r2SCAN+rVV10 run on Pd adatom on free-standing 1H-MoS2 monolayer with a MoS_3 vacancy cut from the upper face, one Mo removed with three of its S neighbours, at the transition state for passing through finished: z (mid-plane of the sheet = 0) = -1.25 angstrom, net Bader charge of Pd = 0.11 e, Hirshfeld-partitioned spin magnetization on Pd = 0.04 μB, total magnetization = 0 μB, d_min(Pd–S) = 2.28 angstrom, d_min(Pd–Mo) = 2.64 angstrom